DFT results

Within DFT (PBEsol), Ce3ZrO8 (C2/m, #12) (-0.75% biaxial strain in the (100) plane) (remark: doubtful) is found to have a direction-averaged hole mass mh (harmonic mean) of 1.849 m_e.
Within DFT (PBEsol), Pb2CaMoO6 (Fm-3m, #225) (on the lattice of Ba2CaMoO6) is found to have a lowest zone-centre optic mode frequency (negative when imaginary) of -191.4 cm^-1.
Within PET-OMat-S (machine-learned potential), GaAl2N3 (C222, #21) (+1% biaxial strain in the (100) plane) is found to have an atomic volume of 11.1 Å^3/atom.
Within DFT (PBEsol), Mg2Zn3O5 (Cm) (+2.4% biaxial strain in the (001) plane, other dimensions held) is found to have a strain-induced change in total energy of 11.61 meV per atom and an avg. in-plane stress (+ = tension) of 6.534 GPa.
SrAu2As2 (P4/nmm, #129) was studied in DFT (PBEsol) (remark: doubtful: it includes the strain energy of another functional's geometry), where its formation energy equals -0.51 eV atom⁻¹.
SnWO5 (Pm, #6) (at 4 GPa) was studied in DFT (PBE), where its calculated direct band gap equals 0.975 eV.
Within DFT (PBE), Zr3TiN4 (Pmmm, #47) (-1.6% biaxial strain in the (010) plane) is found to have a cell parameter a of 3.146 Å, a unit-cell parameter b of 4.563 Å, a lattice parameter c of 6.292 Å, a mass density of 6.941 g/cm^3, an average distance from each atom to its closest neighbor of 2.207 Å and a minimum first-shell distance around Zr of 2.205 Å.
In2GaSb3 (Cc, #9) (+1% biaxial strain in the (010) plane) was studied in r2SCAN meta-GGA, where its atomic volume equals 33.4 Å^3/atom.